First-principles data

* gas-phase reaction Ru(C2H5)Cp(CO)2 + Si(OH)(OSiH3)3 → Ru(OSi(OSiH3)3)Cp(CO)2 + C2H6, second reactant: a molecular model of a lone silanol; surface modeled: silica: transition-state theory with Eckart tunneling on ωB97M-V//ωB97X-D3(BJ) (remark: not checked against measurements; a lower saddle may exist) log10 of the fraction of collisions leading to reaction at 100 °C (high-pressure limit) -23.8, log10 of the fraction of collisions leading to reaction at 200 °C (high-pressure limit) -20.5, log10 of the fraction of collisions leading to reaction at 300 °C (high-pressure limit) -18.3, log10 of the fraction of collisions leading to reaction at 400 °C (high-pressure limit) -16.8
* the gas-phase reaction Hf(CH3O)(MeCp)2(CH3) + cyclo[CH2SiH2CH2SiH2] → Hf(CH2SiH2CH2SiH2OCH3)(MeCp)2(CH3), second reactant: a molecular model of a carbosilane ring of two Si; surface modeled: a low-k organosilicate: transition-state theory with Eckart tunneling on ωB97M-V//ωB97X-D3(BJ) (remark: not checked against measurements; part of the path wasn't followed, so the barrier may be higher) log10 of the fraction of collisions leading to reaction at 100 °C (high-pressure limit) -18.9, log10 of the fraction of collisions leading to reaction at 200 °C (high-pressure limit) -16.6, log10 of the fraction of collisions leading to reaction at 300 °C (high-pressure limit) -15.1, log10 of the fraction of collisions leading to reaction at 400 °C (high-pressure limit) -14.1
* gas-phase protolysis TaH3Cp2 + N2H4 → TaH2(NH2NH)Cp2 + H2: transition-state theory with Eckart tunneling on ωB97M-V//ωB97X-D3(BJ) (remark: this method missed its lab check on rates; part of the path wasn't followed, so the barrier may be higher) log10 of the fraction of collisions leading to reaction at 100 °C (high-pressure limit) -32.5, log10 of the fraction of collisions leading to reaction at 200 °C (high-pressure limit) -26.7, log10 of the fraction of collisions leading to reaction at 300 °C (high-pressure limit) -22.9, log10 of the fraction of collisions leading to reaction at 400 °C (high-pressure limit) -20.2
* gas-phase formation of MoClF4 and SiCl3F from MoF5 and SiCl4 via ligand exchange: transition-state theory with Eckart tunneling on ωB97M-V//ωB97X-D3(BJ) (remark: not checked against measurements) log10 of the fraction of collisions leading to reaction at 100 °C (high-pressure limit) -10.2, log10 of the fraction of collisions leading to reaction at 200 °C (high-pressure limit) -9.2, log10 of the fraction of collisions leading to reaction at 300 °C (high-pressure limit) -8.6, log10 of the fraction of collisions leading to reaction at 400 °C (high-pressure limit) -8.1
* ligand exchange Pt(acac)2 + BCl3 → Pt(acac)Cl + BCl2OC(CH3)(CHC(CH3)(O)) in the gas phase, acac: acetylacetonate: transition-state theory with Eckart tunneling on ωB97M-V//ωB97X-D3(BJ) (remark: not checked against measurements; the pair may be trapped as a complex) log10 of the fraction of collisions leading to reaction at 100 °C (high-pressure limit) -8.5, log10 of the fraction of collisions leading to reaction at 200 °C (high-pressure limit) -7.9, log10 of the fraction of collisions leading to reaction at 300 °C (high-pressure limit) -7.5, log10 of the fraction of collisions leading to reaction at 400 °C (high-pressure limit) -7.2
* gas-phase silylation Ti(CH3)2Cp2 + SiH4 → Ti(SiH3)(CH3)2Cp + CpH: transition-state theory with Eckart tunneling on ωB97M-V//ωB97X-D3(BJ) (remark: not checked against measurements; part of the path wasn't followed, so the barrier may be higher) log10 of the fraction of collisions leading to reaction at 100 °C (high-pressure limit) -36.6, log10 of the fraction of collisions leading to reaction at 200 °C (high-pressure limit) -30.0, log10 of the fraction of collisions leading to reaction at 300 °C (high-pressure limit) -25.8, log10 of the fraction of collisions leading to reaction at 400 °C (high-pressure limit) -22.7
* the gas-phase ligand exchange Ir(CH2CHCHCH2)Cp + Al(CH3)3 → Ir(CH2CHCHCH2)(CH3) + Al(CH3)2Cp: transition-state theory with Eckart tunneling on ωB97M-V//ωB97X-D3(BJ) (remark: not checked against measurements; in ωB97M-V at 300 °C it's limited by the products' separation, so only an upper bound) log10 of the fraction of collisions leading to reaction at 100 °C (high-pressure limit) -24.6, log10 of the fraction of collisions leading to reaction at 200 °C (high-pressure limit) -19.1, log10 of the fraction of collisions leading to reaction at 300 °C (high-pressure limit) -15.6, log10 of the fraction of collisions leading to reaction at 400 °C (high-pressure limit) -13.6
* protolytic cleavage of a ligand from HfI4 by CH3CH(CH3)OH yielding Hf(CH3CH(CH3)O)I3 and HI in the gas phase: transition-state theory with Eckart tunneling on ωB97M-V//ωB97X-D3(BJ) (remark: this method missed its lab check on rates) log10 of the fraction of collisions leading to reaction at 100 °C (high-pressure limit) -4.4, log10 of the fraction of collisions leading to reaction at 200 °C (high-pressure limit) -4.6, log10 of the fraction of collisions leading to reaction at 300 °C (high-pressure limit) -4.8, log10 of the fraction of collisions leading to reaction at 400 °C (high-pressure limit) -4.9